Simulation summary

Formula, Symmetry, System, Functional, Index of refraction of the film at 248 nm, Film extinction coefficient at 248 nm
Zr₁₀Al₉C₁₆, P6₃/mmc, "gap: HSE06, wavelength: 248, period: 100, width: 30, height: 150", "PBEsol, with independent particles", 2.90, 1.82
AuSiP, R3m, "gap: G0W0, wavelength: 248, period: 100, width: 30, height: 150", "r²SCAN with the gap of G0W0@r²SCAN, with independent particles", 3.19, 2.48